Computed values

| formula | symmetry | method | remark | alloy formation enthalpy from the P4/mmm parent compounds Au3AgZn2 and Au3LiZn2 [meV per atom] |
|---|---|---|---|---|
| Au6LiAgZn4 | I4/mmm | HISS | doubtful: it includes the strain energy of another functional's geometry | -0.095 |